{"compound": "fluorinated wurtzite ZnO(10-10), with 11.9 F per nm²", "system": "ligand transfer F* + SOCl2 → Cl* + SOFCl, which hands Cl to a top Zn atom (originally bonded to 4 F and 1 O), 1.34 nm² cell", "method": "RPBE//r2SCAN+rVV10", "remark": "r2SCAN+rVV10 missed its lab check on barriers; the product has a lower form; the surface is metastable, as it has a lower form", "max_(i<j) (Ej − Ei) along the reaction path, including desorption [eV]": 1.67}
{"compound": "gas-phase dissociation Mo(NtBu)Me2⁺ → Mo(NtBu)Me⁺ + CH3", "method": "ωB97M-V//ωB97X-D3(BJ)", "remark": "not checked against measurements", "energy change on dissociation at 0 K [eV]": 2.65}
{"compound": "reaction Al(iPr-amd)* → Al* + iPr-amd* on Cu(111)", "system": "iPr-amd: N,N'-diisopropylacetamidinate", "method": "rev-vdW-DF2", "remark": "this method missed its lab check", "activation barrier relative to the adsorbed reactant [eV]": 1.91}
{"compound": "the aqueous cleavage of the Si-O bond of Si(OH)2-O in the ring Si(OH)2O(SiH2O)3 (a cluster model of SiO2) by OH⁻", "system": "3 further explicit waters, etchant at 1 mol/L, associative path", "method": "LC-ωPBE-D3(BJ)/SMD//B3LYP-D4", "remark": "this method missed its lab check", "free energy of activation ΔG_act (25 °C, max. rise from reactants or any prior minimum) [kJ mol⁻¹]": 69.5, "log10 of the reaction rate per bond in 1/s from the Eyring equation at 25 °C with 1 M etchant": 0.6}
{"compound": "the aqueous cleavage of the Si-O bond of Si(CH2CH2CF3)(OH)2-OSiH3 (a cluster model of a low-k film or a silane's monolayer) by F⁻", "system": "3 further explicit waters, etchant at 1 mol/L, associative path", "method": "LC-ωPBE-D3(BJ)/SMD//B3LYP-D4", "remark": "this method missed its lab check", "ΔG of the reactant complex vs. separated reactants (25 °C) [kJ mol⁻¹]": 25.4, "activation free energy from the separated reactants to the first transition state (Si–F bond formation) at 25 °C [kJ mol⁻¹]": 57.5, "Gibbs energy of the addition intermediate at 25 °C measured from the isolated reactants [kJ mol⁻¹]": 49.4, "Gibbs free energy of TS2 (Si–O bond cleavage) relative to the separated reactants at 25 °C [kJ mol⁻¹]": 76.2, "ΔG(separated reactants → product complex) at 25 °C [kJ mol⁻¹]": 49.9}
{"compound": "Ta_4 cluster on the clean Ti-terminated TiN(111) surface", "system": "lowest heaped or upright form", "method": "DFT-PBEsol", "remark": "includes a change of the slab's own moment; the slab's magnetism may be an artefact", "d_min(Ta-Ta) in the cluster [Å]": 2.51, "nearest-neighbor distance to a surface Ti atom [Å]": 2.55, "net Bader charge of the cluster [e]": -1.25, "total Hirshfeld spin moment of the cluster [Bohr magnetons]": 0.0, "metal–support adhesion energy of the whole cluster, with the free cluster held in its adsorbed shape (positive if bound) [eV]": 11.53}
{"compound": "the gas-phase reaction BH3 → BH2 + H", "method": "a collision-limit estimate on ωB97M-V//PBE0-D3(BJ)", "remark": "not checked against measurements", "log10 of the upper-bound first-order rate constant (s⁻¹) in the high-pressure limit at 200 °C": -32.1, "log10 of the upper-bound first-order rate constant (s⁻¹) in the high-pressure limit at 300 °C": -23.5, "log10 of the upper-bound first-order rate constant (s⁻¹) in the high-pressure limit at 400 °C": -17.5}
{"compound": "gas-phase ion-pair formation e⁻ + HfCl3(OSiMe3) → HfCl3⁻ + OSiMe3⁺ (rearranged) + e⁻", "method": "r2SCAN-D4//ωB97X-D3(BJ)", "remark": "not checked against measurements", "thermodynamic energy threshold E_thr at 0 K [eV]": 11.06}
{"compound": "amorphous In-Zn oxide (In:Zn = 1:2)", "system": "Zn atom (bonded to 3 O at 1.94 to 1.95 Å), defect-free, quenched sample 2", "method": "LAK on r2SCAN geometries", "remark": "such values missed their lab check; a learned potential made the glass", "QCC C_Q for Zn-67 [MHz]": 49.1}
{"compound": "amorphous HfO₂ with 6.7 OH/nm²", "system": "reaction O-H* + HfCp2Me2 → O-Hf(C5H5)Me2* + CpH (HfCp2Me2 = bis(cyclopentadienyl)dimethylhafnium) at a full inhibitor layer of (dimethylamino)trimethylsilane (bound by SiMe3(NMe2) + H* → SiC3H9* + C2H7N; 2.5 per nm²), less one molecule per cell,, 1.19 nm² cell, gas at 10 Pa", "method": "transition-state theory on optB88-vdW//r2SCAN+rVV10", "remark": "not checked against measurements; from a constrained structure, not a true saddle; one patch of a glass that a learned potential made; with estimated vibrations", "log10 of the rate constant from the adsorbed state in s⁻¹ at 250 °C": -11.1}
{"compound": "the reaction PF2* → PF* + F* on Si-terminated Mo3Si(110)", "method": "rev-vdW-DF2", "stretched P-F bond length in the TS geometry (bond breaking) [Å]": 1.85, "magnitude of the imaginary frequency at the transition state in the rigid-slab approximation [cm^-1]": 185, "net charge on the adsorbate at the saddle point (Bader partitioning) [e]": -0.84, "ZPVE correction to the forward barrier height [eV]": -0.03}
{"compound": "borophosphosilicate glass with three B and two P to 14 Si (modelled as Si28B6P4O75)", "system": "one Kr atom, at one cell's bottleneck, in a ring of 7 Si, 1 B, 3 P and 11 O atoms, centred 2.3 Å from the nearest atom of the undisturbed glass, closest contact Kr to O 2.76 Å", "method": "r2SCAN+rVV10", "remark": "the glass is a bond-switching model", "hop distance over the barrier [Å]": 3.9, "maximum net displacement of a glass atom in the jump over the barrier [Å]": 0.7, "energy barrier for that single jump from its higher-energy side at coarser settings [eV]": 0.49, "activation energy for that single hop out of the deeper well (coarser computational settings) [eV]": 0.95}
{"compound": "TaF₂⁻ + OH channel of dissociative attachment to TaF₂(OH) in the gas phase", "method": "ωB97M-V//ωB97X-D3(BJ)", "remark": "not checked against measurements; a ground state's spin is unsure", "thermodynamic energy threshold E_thr at 0 K [eV]": 4.17}
{"compound": "β polymorph of Ga₂O₃ (C2/m) with 9.5×10²⁰ silicon atoms per cm³ in place of 2.5% of its gallium atoms", "system": "periodic array of neutral dopants, site beside 4 O, at the undoped r2SCAN lattice, no spin-orbit coupling", "method": "DFT (r2SCAN)", "remark": "not checked against measurements", "height of the Fermi level above the conduction band bottom [eV]": 1.034}
{"compound": "WCl₅ adsorbed on the W (110) facet", "method": "rev-vdW-DF2", "remark": "some starts fell apart, so it may be short-lived", "shortest W-W bond length at the adsorbate/surface interface [Å]": 2.71, "minimum bond length from adsorbed-species chlorine to surface tungsten [Å]": 2.44, "longest W–Cl bond in the adsorbed species [Å]": 2.58}
{"compound": "Σ27 (115)[1-10] symmetric tilt grain boundary in CsCl-type IrAl", "method": "DFT-PBEsol", "remark": "not checked against measurements", "interfacial energy of the grain boundary [J/m^2]": 1.407}